We ran r2SCAN on Sb_Si at a Lomer edge dislocation in silicon [Fd-3m] (Burgers vector 1/2⟨110⟩, line along ⟨110⟩, glide plane (001), core structure: 5/7 ring, one defect per 15.4 Å of line) (remark: the crystal between the cell's cores is strongly sheared) and found that its shortest interatomic distance to Sb at the core in charge state +1 is 2.63 Å, its Löwdin atomic charge of Sb at the dislocation core (defect charge state +1) is 0.26 e, its separation between the most favourable binding site and the centre of the dislocation core in charge state +1 is 3.0 Å and its ΔV/V (Voronoi) of its most favorable site in the clean core (q = +1) is 20.7 %.